Calculated properties

| compound | space group | case | functional | remark | result |
|---|---|---|---|---|---|
| InNiSn | F$\bar{4}$3m, cubic | - | DFT (r2SCAN) | - | D(E) averaged from about 0.2 eV below to about 0.2 eV above E$_F$ 0.343 states/eV per atom; mean carrier speed at the Fermi energy 9.975 10⁵ m/s; direction-averaged ω$_p$ 6.915 eV; orientation-averaged ρλ product 10.84 10⁻¹⁶ Ω m² |
| ordered Mg$_{0.5}$Zn$_{0.5}$S$_{0.5}$Se$_{0.5}$ | P6$_3$mc, hexagonal | - | DFT-PBEsol | without LO-TO splitting | highest phonon wavenumber at q = 0 (without LO–TO splitting) 357 cm⁻¹ |
| Cu2HgGeSe3Te | Cm | - | DFT-PBEsol | - | calculated band gap 0.00 eV |
| CuAgCoBr$_4$ | I$\bar{4}$, tetragonal | +1.5% uniaxial strain along [110] | LDA+U | - | net spin moment 0.43 μB per atom |